First-principles data

When antisite Sr on the Sc sublattice (Sr_Sc) in Sr2ScSbO6 in P21/c is calculated with r2SCAN with HSE06 band edges (remark: further charges may be stable), the PL FWHM (300 K, electron capture, initial charge 0) is 0.75 eV.
We ran r2SCAN with HSE06 band edges on a Ru atom occupying a Sr lattice site (Ru_Sr) in cubic strontium titanium trioxide (remark: further charges may be stable; The perfect crystal gains by a distortion that a defect or a carrier set off in the larger supercell, so it is probably unstable at 0 K, and these numbers are for the undistorted form) and found that its (4+/3+) thermodynamic transition level above the valence band edge is 0.73 eV, its (4+/3+) thermodynamic transition level below the conduction band edge is 2.61 eV, its (3+/2+) thermodynamic transition level above the valence band edge is 1.17 eV, its (3+/2+) thermodynamic transition level below the conduction band edge is 2.17 eV, its (2+/1+) thermodynamic transition level above the valence band edge is 1.77 eV and its (2+/1+) thermodynamic transition level below the conduction band edge is 1.57 eV.
We ran r2SCAN+rVV10 with HSE06 band edges on an I atom occupying a Te lattice site (I_Te) in silver aluminum ditelluride (AgAlTe2) in I-42d (Δμ at the growth limit of lowest defect ΔHf) and found that its E_form (EF at midgap) is 1.33 eV.
When the (10-13) surface of InGeS3 in P-31m (ending in S over S, Ge (out of GeS), S (out of GeS), In, S and S) is calculated with r2SCAN+rVV10, the E_surf is 0.32 J/m².
We ran r2SCAN+rVV10 on the (101) surface of Sr5As2OS in P4/mmm (ending in half a plane of Sr2O over Sr) and found that its workfunction is 2.34 eV.
We ran DFT-r2SCAN on the (011) surface plane of NiSi2P3 in Imm2 (P-terminated, with Si beneath) and found that its workfunction is 4.40 eV.
When an O vacancy defect (Vac_O) in lanthanum zirconium oxide (La2Zr2O7) in Fd-3m (48f site at (0.42, 0.12, 0.12), most favorable growth conditions for the defect) is calculated with r2SCAN with HSE06 band edges (remark: further charges may be stable), the E_form (EF at midgap) is -1.63 eV.
We ran r2SCAN with HSE06 band edges on a N atom occupying a S lattice site (N_S) in Mg2ZnS3 in Cc (4a site (0.38, 0.24, 0.62), most favorable growth conditions for the defect) (remark: further charges may be stable) and found that its defect formation energy at the valence band maximum (q = +3) is 1.88 eV, its defect formation energy at the valence band maximum (q = +2) is 2.17 eV, its defect formation energy at the valence band maximum (q = +1) is 2.49 eV, its defect formation energy at the valence band maximum (q = 0) is 2.80 eV and its defect formation energy at the valence band maximum (q = -1) is 3.85 eV.
We ran DFT-HSE06 on a Sb atom occupying a Si lattice site adjacent to a Sb atom occupying a Si lattice site (Sb_Si–Sb_Si) in zinc-blende Si0.5Ge0.5 (ordered mixed crystal) and found that its total magnetization for charge state q = +2 is 0 μB.
When Si on Al's site in alpha-CaAlF5 in C2/c is calculated with DFT-HSE06, the (1+/1−) thermodynamic transition level above the valence band edge is 7.94 eV and the (1+/1−) thermodynamic transition level below the conduction band edge is 1.69 eV.
When a S atom occupying an O lattice site (S_O) in zinc selenite (ZnSeO3) in Pnma (crystallographic site 8d, x/a = 0.19, y/b = 0.08, z/c = 0.37) is calculated with r2SCAN with HSE06 band edges (remark: further charges may be stable), the unpaired-electron count n_unp at a net charge of +3 is 1, the unpaired-electron count n_unp at a net charge of +2 is 0.00, the unpaired-electron count n_unp at a net charge of 0 is 0.00 and the unpaired-electron count n_unp at a net charge of -4 is 0.00.
We ran r2SCAN+rVV10 on the (100) surface plane of Cs4PbO4 in P21/c (CsO-terminated, with Cs beneath) and found that its E_surf is 0.36 J/m².
When an O vacancy defect (Vac_O) in Y4Zr3O12 in P-1 (crystallographic site 2i, (x, y, z) = (0.17, 0.43, 0.57)) is calculated with r2SCAN with HSE06 band edges (remark: further charges may be stable), the (1−/2−) thermodynamic transition level above the valence band edge is 5.10 eV and the (1−/2−) thermodynamic transition level below the conduction band edge is 0.73 eV.
When the (111) surface of Cs3PuO4(OH)2·3H2O in C2/c (ending in H (out of OH) over O (out of OH), H (out of OH), CsH, H, O (out of OH) and H, from the bulk band edges) is calculated with DFT-r2SCAN, the electron affinity is 2.36 eV.
When the (001) surface plane of scandium thiophosphate (ScPS4) in P-1 (S-terminated, with S and S beneath, from the bulk band edges) is calculated with DFT-HSE06, the electron affinity is 4.27 eV.
We ran DFT-r2SCAN on the (100) surface plane of Mg4P6ON12 in I-43m (terminated by a half-occupied layer of P, with Mg2N4 beneath, from the bulk band edges) and found that its electron affinity is 2.13 eV.
When the (11-1) surface plane of distrontium divanadate (Sr2V2O7) in C2/m (terminated by 2 O, with V beneath, from the bulk band edges) is calculated with DFT-r2SCAN, the electron affinity is 3.63 eV.
When antisite P on the Al sublattice (P_Al) in ordered AlAs0.5P0.5 in P-4m2 is calculated with DD-RSH-CAM, the (2+/1+) thermodynamic transition level above the valence band edge is 1.15 eV, the (2+/1+) thermodynamic transition level below the conduction band edge is 0.97 eV, the (1+/0) thermodynamic transition level above the valence band edge is 1.53 eV and the (1+/0) thermodynamic transition level below the conduction band edge is 0.59 eV.
We ran r2SCAN with HSE06 band edges on a Mg atom occupying a Ga lattice site (Mg_Ga) in AgZn2GaO4 in I-42m (remark: further charges may be stable) and found that its zero-phonon transition energy for electron capture by the q = 0 defect is 0.73 eV, its relaxation energy for electron capture in charge state 0 is 0.64 eV, its mean phonon energy ħω for electron capture at q = 0 is 53 meV, its lower limit on the Huang–Rhys factor for electron capture by a center of charge 0 is 12.0 and its configuration-coordinate crossing-point barrier for electron capture by the 0 charge state is 0.00 eV.
We ran r2SCAN+rVV10 on AuBS2 in C2/c and found that its electron affinity of the monolayer is 3.61 eV, its layer thickness z_max − z_min from atomic coordinates is 2.08 Å, its stacking period per layer in the parent crystal is 4.88 Å and its d_min (interlayer, atom to atom) is 3.46 Å.
When a F atom occupying a Te lattice site (F_Te) in wurtzite magnesium telluride is calculated with r2SCAN+rVV10 with HSE06 band edges (remark: further charges may be stable), the (1+/1−) thermodynamic transition level above the valence band edge is 2.47 eV and the (1+/1−) thermodynamic transition level below the conduction band edge is 0.90 eV.
We ran DFT-r2SCAN on the (011) surface plane of TiFe6Al6 in Immm (terminated by 2 Al, with Fe beneath) and found that its workfunction is 4.36 eV.
When a K atom occupying a Hf lattice site (K_Hf) in hafnium(IV) oxide (HfO2) in Pca21 is calculated with r2SCAN with HSE06 band edges, the PL FWHM (300 K, electron capture, initial charge -2) is 0.77 eV.
We ran DFT-r2SCAN on the (001) surface plane of weberite-type Pr3NbO7 (Pr2O3-terminated, with 2 O beneath, from the bulk band edges) (remark: 4f levels left out) and found that its electron affinity is 1.24 eV.